zinc blende InP, pair made of C substituting for P and C substituting for P (CP–CP), charge +2, atom: C with 1 C at 1.26 Å and 3 In at 2.35 to 2.53 Å, part of the defect
functional: PBEsol ΔSCF on r2SCAN geometries
remark: such values missed their lab check; one k-point can split like atoms by about 0.3 eV
C 1s binding energy minus that of carbon substituting for phosphorus in charge state -1: 1.77 eV

amorphous HfO2 with 6.7 OH groups/nm², C atom (bonded to N and 3 C) of intact adsorbed tBuNH2, adsorption density 0.84 nm⁻²
functional: HSE06 ΔSCF on r2SCAN+rVV10 geometries
remark: not checked against measurements; one small patch, and a learned potential made the glass
core-level C 1s binding-energy shift (relative to C bonded to N and 3 C in gaseous tBuNH2): -0.43 eV

amorphous InGaZnO4 with 6.9 OH per nm², C atom (in a molecule with no bond to the surface; bonded to O and Mo; one of 6 alike) of intact adsorbed Mo(CO)6, coverage 0.86 per nm²
functional: HSE06 ΔSCF on r2SCAN+rVV10 geometries
remark: not checked against measurements; one small patch, and a learned potential made the glass; the surface is metastable, as it has a lower form
core-electron binding-energy shift of C 1s relative to C bonded to O and Mo in molybdenum hexacarbonyl vapour: -1.14 eV

α-cristobalite SiO2(101) surface with 4.9 single silanol groups per nm², C atom (in a molecule with no bond to the surface; bonded to 3 H and N; one of 4 alike) of intact adsorbed W(NtBu)2(NMe2)2, adsorption density 0.61 nm⁻²
functional: r2SCAN ΔSCF on r2SCAN+rVV10 geometries
remark: not checked against measurements
core-level C 1s binding-energy shift relative to C bonded to 3 H and N in gaseous W(NtBu)2(NMe2)2: -0.01 eV
initial-state part of the C 1s shift (relative to C bonded to 3 H and N in gaseous W(NtBu)2(NMe2)2): 0.68 eV
final-state (screening) part of the C 1s shift (relative to C bonded to 3 H and N in gaseous W(NtBu)2(NMe2)2): -0.69 eV

chlorine-passivated Si(100)-2×1 surface with a single Cl on every dimer atom, C atom (in C4H12O4Ti; bonded to 3 H and O; one of 4 alike) of reacted Ti(OMe)4 (turned into C4H12ClO4Ti (with Cl from the slab, on Si)), adsorption density 0.85 nm⁻²
functional: r2SCAN ΔSCF on r2SCAN+rVV10 geometries
remark: not checked against measurements; other products may be lower
core-level C 1s binding-energy shift (relative to C bonded to 3 H and O in gaseous Ti(OMe)4): -0.09 eV
initial-state part of the C 1s shift (relative to C bonded to 3 H and O in gaseous Ti(OMe)4): 1.07 eV
final-state (screening) part of the C 1s shift (relative to C bonded to 3 H and O in gaseous Ti(OMe)4): -1.16 eV

clean TiN(100) surface, C atom (in C12H29N3Ta; bonded to N and 3 C) of the adsorbed product of the step Ta(NtBu)(NEt2)3 → Ta(NtBu)(NEt2)2* + NEt2*, adsorption density 0.86 nm⁻²
functional: r2SCAN ΔSCF on r2SCAN+rVV10 geometries
remark: not checked against measurements; the product may have lower forms; the hole is probably overscreened in this small cell
core-level C 1s binding-energy shift (relative to C bonded to N and 3 C in gaseous Ta(NtBu)(NEt2)3, after adding the adsorbate-free surface's work function): -0.98 eV
final-state (screening) part of the C 1s shift (relative to C bonded to N and 3 C in gaseous Ta(NtBu)(NEt2)3, after adding the adsorbate-free surface's work function): -1.64 eV

hydroxylated anatase TiO2 (001) facet with 4.7 singly coordinated OH groups per nm², C atom (bonded to 3 H and Ga; one of 3 alike) of intact adsorbed GaMe3, adsorption density 0.78 nm⁻²
functional: r2SCAN ΔSCF on r2SCAN+rVV10 geometries
remark: not checked against measurements; the real surface's full reconstruction is left out
ΔEB(C 1s) relative to gas-phase TMGa (C bound to 3 H and Ga): -1.06 eV
initial-state part of the C 1s binding-energy shift relative to C bonded to 3 H and Ga in gas-phase GaMe3: 0.05 eV
final-state relaxation contribution to the C 1s BE shift with respect to the C atom bonded to 3 H and Ga in the gas-phase TMG molecule: -1.11 eV

nitrogen-containing SiO2 on the ±(0001) surfaces of 4H-SiC, C atom (bonded to 4 Si at 1.79 to 1.86 Å; 2.7 Å from the defect's centre; 1.6 Å into the 4H-SiC from the interface at the Si face (0001) of 4H-SiC) at interstitial H (charge 0; spin moment 1 μB; 1.1 Å into the amorphous SiO2 from the interface at the Si face (0001) of 4H-SiC) in a stack
functional: r2SCAN ΔSCF on HSE06 geometries
remark: atoms' shifts narrowly missed their lab check; one small model of the interface; the mean of any spin-split line
C 1s core-level shift (CLS) referenced to the average binding energy inside the 4H-SiC with the defect absent: -0.72 eV

hydroxyl-covered (0001) face of alpha-Al2O3 bearing 15.3 bridged OH groups per square nanometre, C atom (in a molecule with no bond to the surface; bonded to O and Co; one of 6 alike) of intact adsorbed dicobalt hexacarbonyl tert-butylacetylene, adsorption density 0.73 nm⁻²
functional: HSE06 ΔSCF on r2SCAN+rVV10 geometries
remark: not checked against measurements; less sure, as electrons probably drifted into a level that the hole pulls down
core-level C 1s binding-energy shift (relative to C bonded to O and Co in gaseous CCTBA, a mean over 6 such atoms): -0.90 eV

bare (0001)-oriented ruthenium surface, C atom (bonded to H, N and C, and to Ru of the surface; one of 2 alike) of intact adsorbed imidazole, adsorption density 0.99 nm⁻²
functional: RPBE ΔSCF on r2SCAN+rVV10 geometries
remark: not checked against measurements
core-level C 1s binding-energy shift (relative to C bonded to H, C and N in gaseous imidazole, a mean over 2 such atoms, after adding the adsorbate-free surface's work function): -1.18 eV

bare β-Si3N4(0001), C atom (bonded to O and Mo; C-O 1.13 Å, C-Mo 2.14 Å) of intact adsorbed Mo(CO)6, coverage 0.67 per nm²
functional: HSE06 ΔSCF on r2SCAN+rVV10 geometries
remark: not checked against measurements; the surface is metastable, as it has a lower form; at best metastable, as a reacted form is lower; less sure, as electrons probably drifted into a level that the hole pulls down
core-electron binding-energy shift of C 1s relative to C bonded to O and Mo in molybdenum hexacarbonyl vapour: -0.07 eV

pristine (-111) facet of m-ZrO2, C atom (in C4H10N; bonded to 2 H, N and C; one of 2 alike) of reacted Ta(NtBu)(NEt2)3 (split into C12H29N3Ta (on O and Zr) and C4H10N (on Zr)), adsorption density 0.56 nm⁻²
functional: r2SCAN ΔSCF on r2SCAN+rVV10 geometries
remark: not checked against measurements; other products may be lower
core-level C 1s binding-energy shift (relative to C bonded to 2 H, N and C in gaseous Ta(NtBu)(NEt2)3, a mean over 6 such atoms): -0.66 eV
initial-state part of the C 1s shift (relative to C bonded to 2 H, N and C in gaseous Ta(NtBu)(NEt2)3, a mean over 6 such atoms): 0.54 eV
final-state (screening) part of the C 1s shift (relative to C bonded to 2 H, N and C in gaseous Ta(NtBu)(NEt2)3, a mean over 6 such atoms): -1.20 eV

clean cubic TaN(100) in a distorted geometry, C atom (bonded to H, 2 C and Zr; one of 5 alike) of intact adsorbed ZrCp(NMe2)3, adsorption density 0.65 nm⁻²
functional: PBEsol ΔSCF on r2SCAN+rVV10 geometries
remark: not checked against measurements; the thin slab distorts; the surface is metastable, as it has a lower form; the slab is probably too thin, so it may be 0.4 eV off; the hole is probably overscreened in this small cell; a charge-transfer final state, so the main line may lie higher
core-level C 1s binding-energy shift (relative to C bonded to H, 2 C and Zr in gaseous ZrCp(NMe2)3, after adding the adsorbate-free surface's work function): -1.05 eV

bare Al(111), C atom (bonded to H and 2 C, and to Al of the surface) of intact adsorbed CoCp(CO)2, coverage 0.91 per nm²
functional: PBEsol ΔSCF on r2SCAN+rVV10 geometries
remark: not checked against measurements; partly dissociated, with a bond stretched by over 18%
core-level C 1s binding-energy shift (relative to C bonded to H, 2 C and Co in gaseous CoCp(CO)2, after adding the adsorbate-free surface's work function): -3.10 eV

bare (0001)-oriented cobalt surface, C atom (bonded to H, 2 C and Ru; one of 5 alike) of intact adsorbed RuCp2, adsorption density 1.19 nm⁻²
functional: RPBE ΔSCF on r2SCAN+rVV10 geometries
remark: not checked against measurements; partly dissociated, with a bond stretched by over 18%; at best metastable, as a reacted form is lower
work-function-corrected C 1s BE shift (adsorbate-free surface Φ added) relative to C bonded to H, 2 C and Ru in gas-phase Ru(C5H5)2: -0.57 eV

uncovered (111) face of In2O3 in its bixbyite form, C atom (bonded to H, 2 C and Hf; one of 5 alike) of intact adsorbed HfCp(NMe2)3, adsorption density 0.56 nm⁻²
functional: PBEsol ΔSCF on r2SCAN+rVV10 geometries
remark: not checked against measurements; at best metastable, as a reacted form is lower
C 1s BE shift from gas-phase CpHf(NMe2)3 (reference atom: C bonded to H, 2 C and Hf): 0.07 eV

bare w-ZnO(10-10), C atom (in C2H6Al; bonded to 3 H and Al, and to Zn of the surface) of the adsorbed product of the step AlMe3 → AlMe2* + Me*, adsorption density 0.75 nm⁻²
functional: r2SCAN ΔSCF on r2SCAN+rVV10 geometries
remark: not checked against measurements; the product may have lower forms
C 1s core-level shift with respect to C bound to 3 H and Al in gaseous TMA: -0.38 eV
initial-state contribution to the C 1s core-level shift relative to C bonded to 3 H and Al in gas-phase AlMe3: 1.13 eV
final-state relaxation contribution to the C 1s BE shift with respect to the C atom bonded to 3 H and Al in the gas-phase trimethylaluminium molecule: -1.51 eV

bare Si0.5Ge0.5(100) in the p(2×2) buckled-dimer reconstruction, C atom (bonded to 2 O, and to Ge of the surface) of intact adsorbed CO2, adsorption density 0.82 nm⁻²
functional: PBEsol ΔSCF on r2SCAN+rVV10 geometries
remark: not checked against measurements; one random arrangement of the alloy; less sure, as electrons probably drifted into a level that the hole pulls down
ΔEB(C 1s) relative to C bound to 2 O in CO2(g): -5.43 eV

hydroxylated rutile SnO2(110), 4.7 OH_t and 4.7 OH_b per nm², C atom (in C2H5Ga; bonded to 3 H and C) of the adsorbed product of the step O-H* + O-GaEt2* → (O)2GaEt* + C2H6 (earlier: GaEt3 binds at O-H and loses Et as C2H6), adsorption density 0.78 nm⁻²
functional: PBEsol ΔSCF on r2SCAN+rVV10 geometries
remark: not checked against measurements; the product may have lower forms
C 1s core-level shift with respect to C bound to 3 H and one C in gas-phase triethylgallium: -0.78 eV

bare (110)-oriented tungsten surface, C atom (bonded to H and 2 C, and to W of the surface; one of 2 alike) of intact adsorbed PhSH, adsorption density 0.88 nm⁻²
functional: PBEsol ΔSCF on r2SCAN+rVV10 geometries
remark: not checked against measurements; at best metastable, as a reacted form is lower
core-level C 1s binding-energy shift (relative to C bonded to H and 2 C in gaseous PhSH, C-C 1.39 Å, the higher in binding energy of 2 such, after adding the adsorbate-free surface's work function): -1.44 eV

4H-SiC, pair made of Be substituting for Si and H in an interstitial position (Be_Si–H_i), 4H polytype, charge -1, on the Si site with 4 C at 1.89 to 1.90 Å, atom: C with 1 Be at 1.79 Å and 3 Si at 1.85 Å, 1.8 Å from the defect
functional: PBEsol ΔSCF on r2SCAN geometries
remark: such values missed their lab check
C 1s XPS chemical shift vs. the equivalent site in the defect-free crystal: -1.09 eV
C 1s BE shift referenced to the mean over C sites in the pristine host: -1.06 eV

amorphous Ta2O5 with 4.7 OH per nm², C atom (in C6H18N3Ta; bonded to 3 H and N; one of 6 alike) of the adsorbed product of the step O-H* + O-Ta(NMe2)4* → (O)2Ta(NMe2)3* + HNMe2 (earlier: Ta(NMe2)5 binds at O-H and loses NMe2 as HNMe2), coverage 0.79 per nm²
functional: r2SCAN ΔSCF on r2SCAN+rVV10 geometries
remark: not checked against measurements; one small patch, and a learned potential made the glass; the surface is metastable, as it has a lower form; the product may have lower forms
C 1s core-level shift referenced to C with 3 H neighbours and one N neighbour in Ta(NMe2)5 vapour: -0.06 eV
initial-state part of the C 1s shift (relative to C bonded to 3 H and N in gaseous Ta(NMe2)5): 0.81 eV
final-state (screening) part of the C 1s shift (relative to C bonded to 3 H and N in gaseous Ta(NMe2)5): -0.87 eV

bare (110)-oriented molybdenum surface, C atom (in C14H20HfO; bonded to 3 C, and to Mo of the surface) of reacted Hf(MeCp)2Me(OMe) (rearranged), adsorption density 0.65 nm⁻²
functional: r2SCAN ΔSCF on r2SCAN+rVV10 geometries
remark: not checked against measurements; other products may be lower
core-level C 1s binding-energy shift (relative to C bonded to 3 C and Hf in gaseous Hf(MeCp)2Me(OMe), after adding the adsorbate-free surface's work function): -1.43 eV
initial-state part of the C 1s shift (relative to C bonded to 3 C and Hf in gaseous Hf(MeCp)2Me(OMe), after adding the adsorbate-free surface's work function): 1.29 eV
final-state (screening) part of the C 1s shift (relative to C bonded to 3 C and Hf in gaseous Hf(MeCp)2Me(OMe), after adding the adsorbate-free surface's work function): -2.72 eV